Te2As2Se (space group #166) | mTASK | effective mass of electrons: 0.11 m0
Sc8N5 (space group #166), neutral Sc vacancy (site 1 of 4), 52 atoms per supercell | r2SCAN | density of states N(E) averaged over approximately EF ± 0.4 eV: 0.460 states/eV per atom